Crystal; System; Theory; Remark; H binding energy relative to interstitial H 4.1 Å into a-SiO2, positive if bound, E_F at midgap of a-InGaZnO4 [eV]; Binding energy versus interstitial H 4.1 Å into amorphous SiO2, positive if bound, n-type limit with E_F at the a-InGaZnO4 CBM [eV]
O-site N with added H close to the a-SiO2/a-InGaZnO4 interface; at a depth of 1.3 Å in amorphous SiO2 from interface 1; DFT-HSE06; "one site in one model; not checked against measurements"; 1.72; 2.32